Calculated properties

Q: What does r²SCAN with spin–orbit coupling give for free holes in CaY2F8 (Fmm2, No. 42) (remark: The holes are so heavy that they may hop rather than move in bands, which the calculation assumes)?
A: The 300 K Seebeck coefficient when doped to 1e+18 carriers per cubic centimeter is 807 μV K⁻¹, the 300 K Seebeck coefficient when doped to 1e+19 carriers per cubic centimeter is 608 μV K⁻¹, the 300 K Seebeck coefficient when doped to 1e+20 carriers per cubic centimeter is 410 μV K⁻¹ and the 300 K Seebeck coefficient when doped to 1e+21 carriers per cubic centimeter is 210 μV K⁻¹.

Task: estimate the r²SCAN result for the Si(2p) photoemission peak of orthorhombic beryllium silicon nitride (Pna21, No. 33) (reference: silicon, in space group 227).
Answer: core-level binding energy referenced to the VBM 99.07 eV, XPS chemical shift 0.28 eV, initial-state CLS -1.23 eV and final-state relaxation component of ΔBE 1.51 eV